vdW-DF3-opt2 gives a two-dimensional crystal of HfSSe (Cm) (layer number N = 1) an ionization potential (IP) of 5.99 eV. LDA gives a SnGe2Si2(100) slab (C2/m) (10.1 Å thick hydrogen-passivated film) an ionization potential (IP) of 4.64 eV. vdW-DF2 gives a two-dimensional crystal of MgSn4ZnO6 (remark: doubtful) an ionization potential (IP) of 5.39 eV. r²SCAN+D4 gives the (100) surface of Cu2SiSe3 (Cmc21) (5.7 Å film) an ionization potential (IP) of 5.09 eV. GGA-PBEsol predicts that a KYO2(11-20) slab (P6_3/mmc) (film 8.6 angstroms in thickness) has an ionization potential (IP) of 3.09 eV. r²SCAN+D3(BJ) predicts that a LaNbO4(010) slab (Cmc2_1) (film 14.6 angstroms in thickness) has an ionization potential (IP) of 6.57 eV. HSE06 predicts that a Rb2RuCl5Br(100) slab (I4mm) (film 14.1 angstroms in thickness) has an ionization potential (IP) of 7.05 eV. r²SCAN+rVV10 predicts that a Mg3ZnO4(100) slab (P4/nmm) (film 6.0 angstroms in thickness) has an ionization potential (IP) of 4.68 eV. optB88-vdW gives a Li3NbO4(100) slab (I4/mmm) (film 8.2 angstroms in thickness) an ionization potential (IP) of 6.53 eV. r²SCAN predicts that the (100) surface of BaCuCoF6 (C2) (8.4 Å film) has an ionization potential (IP) of 5.88 eV. r²SCAN gives the (010) surface of SnO (P212121) (8.2 Å film) an ionization potential (IP) of 5.42 eV. In the lab, SnO (P4/nmm) shows an ionisation energy of 4.65 eV (film, p-type, measured in air, photoelectron spectroscopy in air). HSE06 predicts that a CdZnS2(110) slab (Pmn2_1) (film 13.7 angstroms in thickness) has an ionization potential (IP) of 6.57 eV.